Simulation summary

When AlGaSc2O6 (P-6m2) (-1.2% uniaxial strain along [11-20]) is calculated with MACE-MPA-0 (machine-learned potential), the volume is 10.9 Å³/atom.